formula & space group & case & method & remark & specific surface energy [J m⁻²] \\
\hline
CrMo3C2N2 & P-3m1 & (11-20) surface, 7.1 Å film & LDA & doubtful: it includes the strain energy of another functional's geometry & 3.55 \\
Tl$_2$PbSnTe$_4$ & No. 12 & (100) facet, thickness t = 14.8 Å & PBEsol & - & 0.30 \\
ZrCuSiAs & P4/nmm & (100) surface, 3.7 Å film & PET-OMat-S (machine-learned potential) & - & 1.34 \\
FeNiB2 & Pmn21 & (010) surface, 15.3 Å film & PET-OMat-S (machine-learned potential) & - & 2.10 \\
SrCaN & No. 10 & (110) facet, thickness t = 6.3 Å & PBEsol & - & 0.58 \\
TaW & Cmme & (010) surface, 4.6 Å film & LDA & doubtful: it includes the strain energy of another functional's geometry & 3.14 \\
Pt2Mo-type VNi2 & Immm & (010) surface, 8.8 Å film & optB86b-vdW & doubtful: it includes the strain energy of another functional's geometry & 3.23 \\
δ-AuSn & No. 194 & (11$\bar{2}$0) facet, thickness t = 4.3 Å & LDA (VWN) & doubtful: it includes the strain energy of another functional's geometry & 0.75 \\
BaPb$_3$ & No. 166 & (0001) facet, thickness t = 14.3 Å & PBEsol & - & 0.43 \\
FeB-type TiSi & Pnma & (001) surface, 9.9 Å film & PET-OMat-S (machine-learned potential) & - & 2.31 \\
PtCu$_5$ & No. 164 & (10$\bar{1}$0) facet, thickness t = 4.5 Å & MEAM (force field) & - & 1.38 \\
δ-HfN & - & (001) facet, thickness t = 11.3 Å & PBEsol & - & 1.73 \\
Fe$_3$Sn & No. 225 & (110) facet, thickness t = 6.3 Å & r2SCAN & doubtful: it includes the strain energy of another functional's geometry & 1.33 \\
orthorhombic BaBr$_2$ & - & (001) facet, thickness t = 19.7 Å & PET-OMat-S (machine-learned potential) & - & 0.16 \\
WGe$_2$ & No. 139 & (001) facet, thickness t = 8.2 Å & PBEsol & - & 1.77 \\
ordered Ga$_{0.5}$Al$_{0.5}$Sb & No. 160 & (11$\bar{2}$0) facet, thickness t = 6.5 Å & PBE & doubtful: it includes the strain energy of another functional's geometry & 0.54 \\